Computed values

At the HSE06 hybrid DFT level, free-standing 2H-WS2 monolayer with P at the W site shows a highest stable charge of 1 e and a lowest stable charge of -1 e. At the HSE06 hybrid DFT level, a Ca-on-Sc substitution in C-type scandium oxide (Wyckoff 8a site, 6-fold coordinated by O, mean neighbour distance 2.12 Å) (remark: a charge may not be stable; not checked against measurements) shows a highest stable charge of 2 e. According to DD-RSH-CAM, a Co-on-Nb substitution in zeta-niobium pentoxide (remark: a further charge may be stable; the carriers may be the host's own; a charge may not be stable; this method missed its lab check) has a highest stable charge of 6 e. At the HSE06 hybrid DFT level, a C-on-As substitution in Al4Sb3As [P-43m] (ordered alloy) (remark: not checked against measurements) shows a highest stable charge of 0.00 e and a lowest stable charge of -1 e.